DFT results

1. HfBi2MgO6 (#146): PBEsol elastic constant C33 137.1 GPa, elastic constant C44 45.69 GPa, Poisson's ratio (Hill average) 0.304, longitudinal speed of sound in a polycrystal 4.275 km/s, transverse speed of sound in a polycrystal 2.266 km/s, elastic Debye temperature 317.8 K